Computed values

A surface O atom (bonded to Si, and to C of the adsorbate; level with the adsorbate-free surface's top heavy atom) beside reacted CF2 (turned into CHF2 (with H from the slab, on O)) on 4H-SiC(0001) surface whose top silicon atoms each carry one chemisorbed OH (1.02 nm⁻² coverage) was studied in r2SCAN on r2SCAN+rVV10 geometries (remark: an idealized termination; other products may be lower), where its ground-state Bader charge of O equals -1.44 e and its Bader atomic charge q(O) in the core-hole final state, hole charge counted equals -0.82 e.
Within r2SCAN on r2SCAN+rVV10 geometries, an O atom (bonded to C, and to Hf of the surface) of intact adsorbed acetic acid on hydroxyl-covered monoclinic HfO2(001) with a bridging OH density of 7.6 × 10¹⁴ cm⁻² (0.95 nm⁻² coverage) (remark: at best metastable, as a reacted form is lower) is found to have a ground-state Bader charge of O of -1.25 e, a Bader atomic charge q(O) in the core-hole final state, hole charge counted of -0.73 e and an adsorbate Bader electron gain in the core-hole state (overstates charge transfer) of 0.14.
A surface O atom (bonded to Ga, and to Mo of the adsorbate; 1.0 Å above the adsorbate-free surface's top heavy atom) beside reacted MoF6 (split into F4Mo (on Ga and O) and 2 × F (on Ga)) on bare β-Ga2O3(010) (coverage 0.73 per nm²) was studied in r2SCAN on r2SCAN+rVV10 geometries (remark: the surface is metastable, as it has a lower form; other products may be lower; less sure, as electrons probably drifted into a level that the hole pulls down), where its Bader atomic charge q(O) in the core-hole final state, hole charge counted equals -0.63 e.
Within r2SCAN on r2SCAN+rVV10 geometries, an O atom (in C4H12NO3Si; bonded to O and Si; accepting an H bond from O) of the adsorbed product of the step O-SiH2(NEt2)* + O3 → O-SiH(NEt2)(OOOH)* (earlier: SiH2(NEt2)2 binds at O-H and loses NEt2 as HNEt2) on (101) surface of α-cristobalite SiO2 with a single-silanol density of 4.9 nm⁻² (0.61 nm⁻² coverage) (remark: the product may have lower forms; less sure, as electrons probably drifted into a level that the hole pulls down) is found to have a Bader atomic charge q(O) in the core-hole final state, hole charge counted of -0.53 e and an adsorbate Bader electron gain in the core-hole state (overstates charge transfer) of 0.13.
Within r2SCAN on r2SCAN+rVV10 geometries, a surface O atom (bonded to H and Al, and to Hf of the adsorbate; level with the adsorbate-free surface's top heavy atom) beside intact adsorbed Hf(OtBu)4 on a-Al2O3 functionalized with OH at 7.2 groups/nm² (0.45 nm⁻² coverage) (remark: one small patch, and a learned potential made the glass; the surface is metastable, as it has a lower form; partly dissociated, with a bond stretched by over 18%; a bond of the surface opens) is found to have a ground-state Bader charge of O of -1.43 e and a Bader atomic charge q(O) in the core-hole final state, hole charge counted of -0.88 e.
Within r2SCAN on r2SCAN+rVV10 geometries, a surface O atom (bonded to 2 Zr, and to Zn of the adsorbate; 0.1 Å above the adsorbate-free surface's top heavy atom; one of 2 alike) beside the adsorbed product of the step ZnEt* → Zn* + Et* (earlier: ZnEt2 dissociates at its bond to Et) on clean (-111) face of ZrO2 in the monoclinic phase (0.75 nm⁻² coverage) (remark: the product may have lower forms) is found to have a ground-state Bader charge of O of -1.24 e, a Bader atomic charge q(O) in the core-hole final state, hole charge counted of -0.77 e and a spread of the O 1s initial-state shifts across like atoms (highest minus lowest) of 0.34 eV.
Within r²SCAN, a nearest-neighbor Al_La–Vac_La pair in hexagonal lanthanum(III) oxide [P-3m1, no. 164] (net charge -3 e) is found to have a Bader partial charge q on one oxygen atom lying 1.3 Å from the defect center of -1.47 e, a Bader partial charge q on one oxygen atom lying 1.9 Å from the defect center of -1.52 e, an O Bader charge (mean of 2 atoms, 2.9 Å from defect centre) of -1.52 e, an O Bader charge (mean of 2 atoms, 3.1 Å from defect centre) of -1.33 e, a La Bader charge (mean of 2 atoms, 3.2 Å from defect centre) of 2.07 e and an O Bader charge (mean of 2 atoms, 3.6 Å from defect centre) of -1.41 e.
Ni_Y in C-type yttrium(III) oxide (charge +1, on the Y site with 6 O at 2.28 Å, atom: O with 1 Ni at 1.99 Å and 3 Y at 2.33 to 2.36 Å, 2.0 Å from the defect) was studied in r²SCAN, where its ground-state Bader charge of O equals -1.25 e and its change in O Bader charge relative to the perfect crystal equals 0.22 e.
Within r2SCAN on r2SCAN+rVV10 geometries, a surface O atom (bonded to Ti, and to Ti of the adsorbate; 0.1 Å above the adsorbate-free surface's top heavy atom) beside the adsorbed product of the step O-TiF3* + H2O → O-TiF2(OH)* + HF (earlier: TiF4 binds at O-H and loses F as HF) on hydroxylated anatase TiO2(001) surface (4.7 terminal OH/nm²) (0.78 nm⁻² coverage) (remark: the real surface's full reconstruction is left out; the product may have lower forms) is found to have a ground-state Bader charge of O of -1.06 e and a Bader atomic charge q(O) in the core-hole final state, hole charge counted of -0.68 e.